Simulation summary

[rev-vdW-DF2] monoclinic ZrHf₂S₃Se₃ (space group Cm, no. 8) (remark: doubtful): electron effective mass = 0.49 electron masses
[r²SCAN] orthorhombic Ag₂GeSTe₂ (space group Cmc2₁, no. 36) (remark: doubtful: the gap is so narrow that the bands may be inverted): electron effective mass = 0.09 electron masses